We ran HSE06-D3(BJ)//r2SCAN+rVV10 with a CCSD(T) cluster correction on the reaction (O)2ZrCl2* + H2O → (O)2ZrCl(OH)* + HCl (co-reactant's ligand exchange; following O-H* + ZrCl4 → O-ZrCl3* + HCl and then O-H* + O-ZrCl3* → (O)2ZrCl2* + HCl; the grafted Zr is bonded to two O and one OH of the surface) on non-crystalline SiO2 bearing 4.1 surface OH groups per nm² (calculated in a cell of 1.45 square nanometers) (remark: not checked against measurements; includes a rearrangement of the surface; one patch of a glass that a learned potential made) and found that its E(pre-reaction complex) − E(surface) − E(gas-phase reactant) is -1.02 eV.